PBEsol predicts that Zr4TiHfN6 (P3m1) has a N(E) within ~0.4 eV of EF of 0.323 states/eV per atom, a G_VRH of 164.1 GPa, a Young's modulus E in the Hill approximation of 410.1 GPa, an elastic constant C11 of 478.8 GPa, an elastic constant C12 of 151.9 GPa and an elastic constant C13 of 185.3 GPa.
r2SCAN predicts that tetragonal WRu2Pd (P4/mmm) has an average volume per atom of 14.2 Å³/atom.